Simulation summary

tetragonal NbNi [P4/mmm]
functional: PBEsol
remark: without LO-TO splitting
top zone-centre optical mode: 240 cm⁻¹

trigonal CaTlSbCl₆ [P312]
functional: r2SCAN
cell volume per atom: 32.5 A^3/atom

CuAl2-type In2Cu [I4/mcm]
functional: r2SCAN
density ρ: 8.287 g/cm^3
mean nearest-neighbour (NN) spacing: 2.771 Å
cell length a: 6.623 Å
c-axis length: 5.357 Å
average bond length from In to its 15 closest atoms: 3.226 Å

tetragonal Ca₂InGaN₂ [P4mm], neutral H interstitial defect (Hᵢ), 24-site supercell
functional: r2SCAN
maximum change in position of a host atom: 0.173 Å

tetragonal IrPdZnSn [I-4m2], neutral Zn on the Ir site (Zn_Ir), 32-site supercell
functional: HSE06
density of states within about 0.4 eV of the Fermi energy: 0.317 states/eV per atom

Ba2UCuO6 [I4/m]
functional: HISS
calculated E_g: 4.03 eV

TiMnRuSn [F-43m]
functional: AM05
density of states within about 0.4 eV of the Fermi energy: 0.811 states/eV per atom
spin polarization near E_F: -70.23 %
maximum local spin moment: 1.065 Bohr magnetons

tetragonal NbSiSb [P4/nmm], (100) slab, 7.3 Å thick film
functional: MACE-MPA-0 (machine-learned potential)
surface formation energy: 1.43 J m⁻²